Computed values

compound & symmetry & method & result \\
\hline
Ti$_{2}$IrZn$_{2}$ & No. 65 & r²SCAN & d$_{NN}$(Zn–Zn) 2.39 Å; Ir–Zn nearest-neighbor distance 2.59 Å; d$_{NN}$(Ti–Ti) 2.60 Å \\
Sr$_{2}$Au$_{12}$Zn$_{5}$ & No. 166 & r²SCAN & Au–Zn nearest-neighbor distance 2.64 Å; d$_{NN}$(Zn–Zn) 2.67 Å; Sr–Au nearest-neighbor distance 3.31 Å \\
Fe$_{2}$PaWO$_{8}$ & No. 119 & r2SCAN+U & Fe–O nearest-neighbor distance 1.86 Å; W–O nearest-neighbor distance 1.97 Å; Pa–O nearest-neighbor distance 2.13 Å \\
Cu$_{2}$PdTe$_{6}$ & No. 162 & r2SCAN+rVV10 & Cu–Te nearest-neighbor distance 2.69 Å; Pd–Te nearest-neighbor distance 2.70 Å \\
Y$_{4}$Ni$_{2}$In$_{5}$ & No. 10 & r²SCAN & d$_{NN}$(Ni–Ni) 2.61 Å; Y–Ni nearest-neighbor distance 2.80 Å; Ni–In nearest-neighbor distance 2.83 Å; d$_{NN}$(In–In) 2.98 Å \\
MnRhAs & Pnma & r²SCAN & Rh–As nearest-neighbor distance 2.41 Å; Mn–As nearest-neighbor distance 2.62 Å \\
Co2NiPdN & P4/mmm & r²SCAN & Co–N nearest-neighbor distance 1.89 Å; Ni–N nearest-neighbor distance 1.91 Å; Ni–Pd nearest-neighbor distance 2.67 Å \\
Y$_{2}$ScIn$_{9}$ & No. 123 & r²SCAN & d$_{NN}$(In–In) 3.17 Å; Sc–In nearest-neighbor distance 3.17 Å; Y–In nearest-neighbor distance 3.24 Å \\
MnSn$_{5}$Se$_{6}$ & No. 12 & r2SCAN+rVV10 & Mn–Se nearest-neighbor distance 2.74 Å; Sn–Se nearest-neighbor distance 2.88 Å \\
Ba5Pt2Au2 & Cmce & r²SCAN & d$_{NN}$(Pt–Pt) 3.01 Å; Ba–Pt nearest-neighbor distance 3.31 Å; Ba–Au nearest-neighbor distance 3.34 Å \\
NiIn2PuO8 & C2/m & r2SCAN+U & Ni–O nearest-neighbor distance 1.87 Å; Pu–O nearest-neighbor distance 1.87 Å; In–O nearest-neighbor distance 2.09 Å \\
RbHg$_{2}$BSe$_{4}$ & No. 23 & r2SCAN+rVV10 & B–Se nearest-neighbor distance 2.08 Å; Hg–Se nearest-neighbor distance 2.51 Å; Rb–Se nearest-neighbor distance 3.48 Å \\
Sn$_{3}$MoF$_{9}$ & No. 9 & r2SCAN+U & Mo–F nearest-neighbor distance 2.06 Å; Sn–F nearest-neighbor distance 2.06 Å \\
Pb$_{3}$Cu$_{3}$(PO$_{4}$)$_{4}$ & No. 15 & r²SCAN & P–O nearest-neighbor distance 1.52 Å; Cu–O nearest-neighbor distance 1.91 Å; Pb–O nearest-neighbor distance 2.35 Å \\
Y$_{8}$Al & No. 139 & r²SCAN & d$_{NN}$(Y–Y) 3.41 Å; Y–Al nearest-neighbor distance 3.42 Å \\
Sc(NO$_{3}$)$_{2}$(OH)·3H$_{2}$O & No. 2 & r2SCAN+rVV10 & H–O nearest-neighbor distance 0.97 Å; N–O nearest-neighbor distance 1.21 Å; Sc–O nearest-neighbor distance 2.06 Å \\
C21H15NO3 & P-1 & r2SCAN+rVV10 & H–O nearest-neighbor distance 1.00 Å; C–H nearest-neighbor distance 1.08 Å; C–O nearest-neighbor distance 1.24 Å; C–N nearest-neighbor distance 1.34 Å; d$_{NN}$(C–C) 1.37 Å \\
HfTa$_{2}$Ru & No. 71 & r²SCAN & Hf–Ru nearest-neighbor distance 2.77 Å; d$_{NN}$(Ta–Ta) 2.78 Å \\
Zr$_{2}$RhIr & No. 6 & r²SCAN & Zr–Rh nearest-neighbor distance 2.70 Å; Zr–Ir nearest-neighbor distance 2.72 Å \\
Na$_{2}$AsI$_{5}$ & No. 8 & r2SCAN+rVV10 & As–I nearest-neighbor distance 2.66 Å; Na–I nearest-neighbor distance 3.08 Å \\
Ba$_{3}$LaAu$_{4}$ & No. 6 & r²SCAN & d$_{NN}$(Au–Au) 3.09 Å; La–Au nearest-neighbor distance 3.15 Å; Ba–Au nearest-neighbor distance 3.25 Å \\
Mg$_{14}$CoBi & No. 187 & r²SCAN & Mg–Co nearest-neighbor distance 2.98 Å; d$_{NN}$(Mg–Mg) 3.02 Å; Mg–Bi nearest-neighbor distance 3.15 Å \\
KGaF$_{4}$ (potassium tetrafluorogallate) & No. 63 & r²SCAN & Ga–F nearest-neighbor distance 1.83 Å; K–F nearest-neighbor distance 2.64 Å \\
Ti$_{2}$VAu & No. 131 & r²SCAN & d$_{NN}$(Ti–Ti) 2.50 Å; d$_{NN}$(V–V) 2.52 Å; Ti–Au nearest-neighbor distance 2.81 Å \\
Tm$_{5}$Bi$_{3}$ & No. 62 & r2SCAN+rVV10 & Tm–Bi nearest-neighbor distance 3.01 Å \\
Na3Pa2ZrTe6 & C2/m & r2SCAN+rVV10 & Zr–Te nearest-neighbor distance 3.00 Å; Pa–Te nearest-neighbor distance 3.10 Å; Na–Te nearest-neighbor distance 3.15 Å \\
Na5PuO6 & C2/m & r2SCAN+U & Pu–O nearest-neighbor distance 1.98 Å; Na–O nearest-neighbor distance 2.32 Å \\
Cr$_{2}$Rh$_{6}$Pd & No. 12 & r²SCAN & d$_{NN}$(Rh–Rh) 2.65 Å; Cr–Rh nearest-neighbor distance 2.67 Å; Rh–Pd nearest-neighbor distance 2.69 Å \\
YPd$_{5}$P & No. 123 & r²SCAN & Pd–P nearest-neighbor distance 2.45 Å; Y–Pd nearest-neighbor distance 2.84 Å \\
Sc2MgIr4Ga & P4/mmm & r²SCAN & Ir–Ga nearest-neighbor distance 2.69 Å; Sc–Ir nearest-neighbor distance 2.69 Å; Mg–Ir nearest-neighbor distance 2.73 Å \\
Zr$_{10}$Ga$_{6}$N & No. 162 & r²SCAN & Zr–N nearest-neighbor distance 2.33 Å; Zr–Ga nearest-neighbor distance 2.80 Å; d$_{NN}$(Zr–Zr) 2.86 Å \\
NaBi(SO4)2 & P21/m & r²SCAN & S–O nearest-neighbor distance 1.45 Å; Bi–O nearest-neighbor distance 2.35 Å; Na–O nearest-neighbor distance 2.38 Å \\